Computed values

PET-OMat-S (machine-learned potential) run on NiCu3Al6 in P3m1 finished: lowest q = 0 optical phonon frequency ν_opt (minus sign if imaginary) = 82.85 cm^-1